Simulation summary

vdW-DF3-opt2 gives a (100)-oriented surface of Rh₉Sc₂La (space group C2/m) (t_film = 12.6 Å) a calculated band-gap energy of 0.00 eV. DFT (PBEsol) predicts that CoPtF6 (space group P-31c) has a largest atomic spin magnetic moment of 2.580 μ_B. r2SCAN+rVV10 gives a sheet of PdGeS₃ (space group Cmc2₁) (layer count 2) a cleavage energy of 0.27 J/m². HSE06 hybrid DFT gives a (100)-oriented surface of NiCo₂Ta (space group I-4m2) (t_film = 9.0 Å) a net magnetic moment μ of 0.79 μB/atom. r2SCAN+rVV10 gives a Zn-for-In substitution (Zn_In) in Zr₂MnIn₂S₆ (space group C2/m) (sublattice concentration 1/6) (remark: not the ground state) a calculated energy of the lowest unoccupied state relative to the highest occupied state of 0.000 eV. vdW-DF3-opt2 gives a (311)-oriented surface of Bi₃Ba (space group Pm-3m) (t_film = 9.1 Å) (remark: doubtful: it includes the strain energy of another functional's geometry) a specific surface energy of 0.49 J/m². r2SCAN meta-GGA predicts that In₃YLa₂Se₆ (space group C2/m) has a bulk modulus B of 38 GPa. r2SCAN meta-GGA gives the (11-20) surface of In5Te2Se2S (space group R3m) (4.2 Å film) a DOS within ~0.2 eV of EF of 0.129 states/eV per atom.